gaseous Ti(SH) (name: (sulfanyl)titanium) was studied in ωB97M-V//ωB97X-D3(BJ) (remark: not checked against measurements; not a one-electron transition, so may not be a spectrum's first strong band), where its IP_vert equals 6.63 eV.
Within rev-vdW-DF2 on r2SCAN+rVV10 geometries, one HCl molecule in amorphous C96H54 (a-C:H, [H] = 36 at.%) (remark: not checked against measurements; the glass is a bond-switching model; for the intact gas, which may also react with the glass; in some cells a lower path may be missing) is found to have an energy barrier for permeation from the gas phase to the highest saddle point on the most favourable path through the glass, median across 5 simulation cells of 2.22 eV and a median migration energy E_m of 5 model cells (deepest site to the peak of the lowest-barrier path across the glass) of 2.48 eV.
Vacancy-trapped oxygen in W (Pm-3n) (energetically preferred site on the W sublattice) was studied in RPBE on rescaled r2SCAN geometries (remark: not checked against measurements), where its log10 of the vacancy-to-host-atom ratio at which half of the oxygen is trapped at 100 °C equals -23.4, its log10 of the vacancy-to-host-atom ratio at which half of the oxygen is trapped at 400 °C equals -13.2 and its log10 of the vacancy-to-host-atom ratio at which half of the oxygen is trapped at 800 °C equals -8.5.
hexagonal MgB2 was studied in r2SCAN (remark: not checked against measurements), where its fraction of the Fermi surface area on open sheets equals 100 %.
Within HSE06 on r2SCAN geometries, a Zn atom (bonded to 3 O and 1 H; to 4 O without the defect; 2.02 Å from the defect) at an O vacancy holding two H (charge +2; as one H on metal and a hydroxyl; the missing O was bonded to 2 Ga and 1 Zn; nearest metals Ga at 1.8 Å, Zn at 2.0 Å, Ga at 2.7 Å, Zn at 3.1 Å and Zn at 3.6 Å) in a-InGaZnO4 at a low density of 5.24 g/cm³ (remark: such values missed their lab check; a learned potential made the glass) is found to have a QCC C_Q for Zn-67 of 40.5 MHz.
the (013) twin boundary in monoclinic HfO2 was studied in r2SCAN (remark: not checked against measurements), where its ideal work of cleavage of the bulk crystal on the GB planes equals 3.59 J/m2.
Within scalar-relativistic r2SCAN, a pair of neutral Fe and Ta atoms in vacuum (lowest-energy electronic state found) is found to have a HOMO eigenvalue at an interatomic distance of 0.7 Å of -3.70 eV, a HOMO eigenvalue at an interatomic distance of 0.8 Å of -3.59 eV, a HOMO eigenvalue at an interatomic distance of 0.9 Å of -3.47 eV, a HOMO eigenvalue at an interatomic distance of 1 Å of -3.44 eV, a HOMO eigenvalue at an interatomic distance of 1.1 Å of -3.38 eV and a HOMO eigenvalue at an interatomic distance of 1.2 Å of -3.28 eV.
an interstitial N2 molecule in amorphous In-Ga-Zn oxide (In:Ga:Zn = 5:1:3) (mean over sites beside voids, Fermi level at the conduction band minimum, against N2 gas) was studied in r2SCAN (remark: a learned potential made the glass; not checked against measurements; without dispersion), where its energy of formation for charge state 0 equals 1.15 eV.
loss of one F atom from adsorbed SiF3CH3 to the surface, forming SiF2CH3* and F*, on Si-terminated CoSi2(111) was studied in harmonic transition-state theory on RPBE//rev-vdW-DF2 (remark: the reactant is unbound in this method, so this means little), where its log10 of the forward rate constant in s⁻¹ at 200 °C equals -2.9, its log10 of the forward rate constant in s⁻¹ at 300 °C equals -0.3 and its log10 of the forward rate constant in s⁻¹ at 400 °C equals 1.5.
an intermediate of the gas-phase ligand exchange AlCl3 + Al(C2H5)3 → Al(C2H5)Cl2 + Al(C2H5)2Cl (singlet, with both the old and the new bonds) was studied in ωB97M-V//ωB97X-D3(BJ) (remark: not checked against measurements), where its ΔH_298 with respect to the isolated reactants equals -124.1 kJ/mol.
An O atom (bonded to 3 In and 1 Ga; 3.55 Å from the defect) at interstitial H (charge -1; as H on metal; nearest metals In at 1.8 Å, In at 1.9 Å, Ga at 3.1 Å, Ga at 3.3 Å and In at 3.3 Å) in amorphous In-Ga-Zn oxide (In:Ga:Zn = 10:1:1) was studied in r2SCAN (remark: such values missed their lab check; a learned potential made the glass; usually not the lowest form at this charge; includes a lasting rearrangement of the glass), where its ¹⁷O NMR quadrupolar coupling parameter C_Q equals -1.90 MHz and its electric field gradient asymmetry parameter equals 0.66.
Within r2SCAN+rVV10, Li/h-BN (one Li atom, pristine unsupported monolayer) (remark: this method missed its lab check) is found to have an E_sheet + E_free atom − E_sheet+atom at the most stable site of 0.14 eV, an energy at the top of the pass-through barrier, relative to the atom far from the sheet of 6.56 eV, a most favorable site energy measured from bulk lithium of 1.48 eV and an E_f of the penetration transition state (μ_Li = bulk Li) of 8.18 eV.